Simulation summary

* gas-phase ion-pair formation e⁻ + PO(OMe) → P(OMe)⁺ + O⁻ + e⁻: PBE0-D3(BJ)//ωB97X-D3(BJ) (remark: not checked against measurements) 0 K thermochemical threshold energy 13.53 eV
* low-density amorphous InGaZnO4 (5.24 g/cm³), O atom (bonded to 2 In, 1 Ga and 1 Zn; 2.79 Å from the defect) at interstitial H (charge -1; as a hydroxyl; nearest metals In at 2.5 Å, In at 2.7 Å, Zn at 2.8 Å, In at 2.8 Å and In at 3.1 Å): r2SCAN (remark: not checked against measurements; a learned potential made the glass; metals trap two of the electrons, and in HSE06 such forms are almost never as stable as charge +1; includes a lasting rearrangement of the glass; without the cell's charged background, about 0.2 eV higher per unit of positive charge; with the core hole its sign may differ) initial-state O 1s binding energy relative to the average for oxygen in the defect-free film 0.46 eV, initial-state O 1s core-level shift (CLS) from the same atom's binding energy in the pristine structure 0.13 eV
* the reaction SiCl2* → SiCl* + Cl* on Si-terminated MnP-type RhSi(011) (axes b < a < c): harmonic transition-state theory on optB88-vdW//rev-vdW-DF2 (remark: the same calculation in rev-vdW-DF2 missed its lab check on barriers) log10 of the forward rate constant in s⁻¹ at 200 °C 9.7, log10 of the forward rate constant in s⁻¹ at 300 °C 10.3, log10 of the forward rate constant in s⁻¹ at 400 °C 10.7, log10 kb (s⁻¹ per site, unit coverages) at 300 °C 9.4, log₁₀ of the surface reaction probability per collision from the gas phase at 300 °C 0.0
* gas-phase electron-impact dissociative ionization e + SiH3(OH) → SiH3⁺ + OH + 2e: CCSD(T)//ωB97X-D3(BJ) (remark: not checked against measurements) 0 K thermochemical threshold energy 13.34 eV
* (B, La)-codoped w-AlN with B on 4.17% and La on 4.17% of cation sites, stress-free, one quasi-random Al44B2La2N48 cell, single domain: HSE06 (remark: not checked against measurements) piezoelectric coefficient e33 1.57 C/m2, piezoelectric coefficient e31 -0.57 C/m2, piezoelectric coefficient e15 -0.40 C/m2, effective e31 of a clamped film -1.06 C/m2
* amorphous In-Zn-O with In:Zn = 1:5, O vacancy holding one H (charge 0; as H on metal; the missing O was bonded to 1 In and 2 Zn; nearest metals In at 1.7 Å, Zn at 2.2 Å, Zn at 2.5 Å, Zn at 2.6 Å and Zn at 3.1 Å): HSE06 on r²SCAN geometries (remark: not checked against measurements; a learned potential made the glass; this form is never the stable one in HSE06) In, Ga and H hyperfine-induced ESR width (SD of the full spectrum about its centre) 477.6 mT, square root of the second central moment of the full EPR spectrum due to In, Ga and H hyperfine interactions without the nucleus contributing most 2.1 mT, normalized participation ratio of the spin density (~150-atom cell) 0.035
* gas-phase reaction WCl5 + SiH(NH2)3 → WHCl4 + SiCl(NH2)3, second reactant: a molecular model of a hydride on nitride; surface modeled: silicon nitride: PBE0-D3(BJ)//ωB97X-D3(BJ) (remark: not checked against measurements; strong spin-orbit coupling is left out) ΔH of reaction at 298 K -31.4 kJ mol⁻¹
* clean Cu(111), one impact of a neutral 5 eV H atom, incident along the normal, on a line that passes 0.71 Å from Cu at the top and 1.90 Å from Cu at the top, slab at 0 K, depths below the host's highest atom, negative above it: r²SCAN molecular dynamics (remark: one trajectory, not a mean; leaves out the loss to the electrons, which may be larger) nearest-neighbor distance of the projectile at t = 9.8 fs 1.29 Å, nearest-neighbor distance of the projectile at t = 11.7 fs 1.29 Å, nearest-neighbor distance of the projectile at t = 13.5 fs 1.43 Å, nearest-neighbor distance of the projectile at t = 15.9 fs 1.04 Å, nearest-neighbor distance of the projectile at t = 17.9 fs 1.53 Å, nearest-neighbor distance of the projectile at t = 19.6 fs 2.12 Å
* zinc-blende indium phosphide (F-43m), N–vacancy pair moving on the P sublattice, path: the lowest for long-range travel, charge +1: HSE06 diffusion barrier 2.64 eV
* amorphous form of Ga2O3, Ga atom (bonded to 5 O at 1.87 to 2.01 Å) (the lower in coupling of 2 such), defect-free, quenched sample 2: r2SCAN (remark: such values missed their lab check; a learned potential made the glass) ⁷¹Ga QCC (C_Q) 20.0 MHz, asymmetry ηQ of the quadrupole coupling tensor 0.23
* amorphous SiO2 surface carrying 4.1 × 10¹⁴ OH/cm², band of the skeletal bend at Si bonded to C and three O (the lower in wavenumber of 2 such; 2 modes per cell) at the reacting site after the step O-H* + SiPh(OMe)3 → O-SiPh(OMe)2* + MeOH, 1.5 nm² cell: r²SCAN+rVV10 (remark: not checked against measurements; one small patch, and a learned potential made the glass; the product may have lower forms; less sure, as it couples to atoms that were held) infrared band strength per cell for out-of-plane polarisation 24 km/mol
* 0.25 ML O(hcp)/Ru(0001)-(2×2), Mo atom (in Cl4Mo; bonded to 4 Cl, and to 3 Ru of the surface) of reacted MoCl5 (split into Cl4Mo (on Ru) and Cl (on Ru)), coverage 0.99 per nm²: r²SCAN ΔSCF on r²SCAN+rVV10 geometries (remark: not checked against measurements; other products may be lower; less sure for a transition metal in a compound) Mo 3d5/2 core-level shift vs. Mo bonded to 6 C in gaseous molybdenum hexacarbonyl (adsorbate-free surface work function added) -0.99 eV, initial-state part of the Mo 3d5/2 shift (relative to Mo bonded to 6 C in gaseous hexacarbonylmolybdenum, after adding the adsorbate-free surface's work function) 2.35 eV, final-state (screening) part of the Mo 3d5/2 shift (relative to Mo bonded to 6 C in gaseous hexacarbonylmolybdenum, after adding the adsorbate-free surface's work function) -3.34 eV
* 2×1-reconstructed Si0.5Ge0.5(100) surface, one Cl per dimer atom, etch step (*Si)SiCl3 → *SiCl + SiCl2(g) (SiCl2 leaving; once the site has reacted with 2 Cl2), 1.22 nm² cell: HSE06-D3(BJ)//r²SCAN+rVV10 (remark: r2SCAN+rVV10 missed its lab check on desorption; a better way to the gas may need less; includes the strain of a crowded layer; one random arrangement of the alloy) ΔE_des of the gaseous product 0.48 eV
* TiI4* + AlI2* -> AlI3* + TiI3* on γ-TiAl(110) with Al termination: RPBE//rev-vdW-DF2 (remark: may include the slab's own magnetism; an adsorbed state has a lower form, perhaps behind a barrier; the path may rise further; a lower minimum lies just before the saddle; only an estimate, as no saddle converged; a reactant or product has no intact minimum; further bonds break past the saddle) activation energy relative to the separately adsorbed reactants 0.32 eV
* gas-phase reaction BH3 → BH2 + H: optB88-vdW//PBE0-D3(BJ) (remark: not checked against measurements) molar reaction enthalpy at 298 K 433.2 kJ mol⁻¹
* a free-standing (110) film of 4 cation layers cut from non-polar orthorhombic (Pbcn) HfO2, indexed on a 4.9 × 5.7 × 5.2 Å cell, with 3 H2O taken up on each face per 39 Å² cell: LDA on r²SCAN+rVV10 geometries (remark: not checked against measurements) energy above the monoclinic bulk (space group P21/c), with H2O referenced to the free molecule at 0 K 5.2 meV per cation, energy of the parent bulk crystal relative to the bulk monoclinic (P21/c) phase 184.9 meV per cation
* β-Si3N4(0001) with 6.0 NH2 and 6.0 NH per nm², reaction N-SiH2(NEt2)* + NH3 → N-SiH2(NH2)* + HNEt2 (co-reactant's ligand exchange; following N-H* + SiH2(NEt2)2 → N-SiH2(NEt2)* + HNEt2; the grafted Si is bonded to one NH of the surface), 1.50 nm² cell: transition-state theory on ωB97M-V//r²SCAN+rVV10 (remark: r2SCAN+rVV10 missed its lab check on barriers) base-10 logarithm of the per-site rate (s⁻¹, per free site) of barrier crossing from the gas at 1 Torr and 100 °C -15.6, base-10 logarithm of the per-site rate (s⁻¹, per free site) of barrier crossing from the gas at 1 Torr and 200 °C -11.9, base-10 logarithm of the per-site rate (s⁻¹, per free site) of barrier crossing from the gas at 1 Torr and 300 °C -9.5, base-10 logarithm of the per-site rate (s⁻¹, per free site) of barrier crossing from the gas at 1 Torr and 400 °C -7.8, log10 of the rate constant in s⁻¹ from the adsorbed state at 100 °C -8.2, log10 of the rate constant in s⁻¹ from the adsorbed state at 200 °C -4.0
* Sb + Hf system (two neutral atoms in free space), lowest electronic state found, head-on collision, by centre-of-mass energy: scalar-relativistic MP2 (remark: not checked against measurements; lacks spin-orbit coupling, which matters here) minimum internuclear distance at a collision energy of 1 eV 2.021 Å, minimum internuclear distance at a collision energy of 3 eV 1.939 Å, minimum internuclear distance at a collision energy of 10 eV 1.769 Å, minimum internuclear distance at a collision energy of 30 eV 1.535 Å, minimum internuclear distance at a collision energy of 100 eV 1.245 Å
* adatom of silicon on the Si-terminated (010) facet of ZrSi in the CrB structure, ideal cut, lowest-energy termination: RPBE + transition-state theory with r²SCAN vibrations (remark: the same calculation in r2SCAN missed its lab check on pure metals' adatoms) log10 of the defect diffusivity perpendicular to [001] in cm²/s at 300 °C -9.9, log₁₀ δD (surface mass transport, cm³/s, 100 °C, across [001], stoichiometric) -28.0, log₁₀ δD (surface mass transport, cm³/s, 300 °C, across [001], stoichiometric) -21.6, log₁₀ δD (surface mass transport, cm³/s, 400 °C, across [001], stoichiometric) -19.8
* an adlayer of Cp on Rh(211), 1.78 nm² cell: optB88-vdW//rev-vdW-DF2 (remark: not checked against measurements; a forced packing, past saturation) mean formation energy per adsorbate at 5.1 per nm², against CH4(g) and H2(g) 5.11 eV
* gas-phase ion-pair dissociation e⁻ + MoO2I2 → MoO2I⁺ + I⁻ + e⁻: r²SCAN-D4//ωB97X-D3(BJ) (remark: not checked against measurements) 0 K thermochemical threshold energy 8.88 eV
* gas-phase dissociative electron attachment e⁻ + Si(nPr)(OMe) → Si(OMe) + nPr⁻: r²SCAN-D4//ωB97X-D3(BJ) (remark: not checked against measurements) 0 K thermochemical threshold energy 2.92 eV
* Hf at an Ta site in a-Ta36Si14N50, mean over sites: r2SCAN (remark: a learned potential made the glass) Hf Bader charge 2.08 e, VB(Hf) 11.0 Å^3, Hf magmom 0.1 μB, minimum interatomic distance to Hf 2.06 Å
* the aqueous cleavage of the Si-F bond of Si(OSiH3)(OH)2-F (a cluster model of fluorinated SiO2) by acid hydrolysis with H3O⁺, 3 further explicit waters, etchant at 1 mol/L, associative path: r²SCAN-D4/SMD//B3LYP-D4 (remark: this method missed its lab check; probably too high, as the hydronium must stay beside the bond) ΔG of the reactant complex vs. separated reactants (25 °C) 27.0 kJ mol⁻¹, G_rel of the 1st TS (forming Si–O bond, 25 °C, zero at separated reactants) 64.4 kJ mol⁻¹, relative Gibbs energy of intermediate 1 (adduct, 25 °C, separated reactants = 0) 58.8 kJ mol⁻¹, TS2 free energy referenced to the free reactants (H-transfer step, T = 25 °C) 73.7 kJ mol⁻¹, relative free energy at 25 °C of the adduct formed as the second intermediate, with the sum of the isolated reactants set to zero 70.6 kJ mol⁻¹, Gibbs free energy change from the isolated reactants to the third transition state (coupled Si-F cleavage and H transfer) at 25 °C 92.9 kJ mol⁻¹